Computed values

Q: What does PBEsol ΔSCF on HSE06 geometries give for a Hf atom (bonded to 6 O at 2.00 to 2.18 Å; 2.3 Å from the defect's centre; 1.1 Å into the monoclinic HfO2 from the interface) at an O vacancy (charge +2; 0.6 Å into the amorphous SiO2 from the interface) in a stack of interface model of monoclinic HfO2(001) on a-SiO2 (remark: atoms' shifts narrowly missed their lab check; one small model of the interface; atoms move off their sites; the frozen core made Hf's shifts 21% too large in test molecules)?
A: The Hf 4f core-electron binding energy (CEBE) minus its mean inside the monoclinic HfO2 without the defect is 1.02 eV, the initial-state part of the Hf 4f XPS chemical shift, measured from the mean line position within the monoclinic HfO2 with the defect absent is 0.89 eV and the Hf 4f core-level shift due to final-state effects, taking as reference the mean line inside the defect-free monoclinic HfO2 layer is 0.13 eV.